According to PET-MAD-S 1.6 (machine-learned potential), fluorite-type TiH<sub>2</sub> has a lowest ω<sub>opt</sub>(Γ) (< 0 if imaginary) of 1151 cm-1.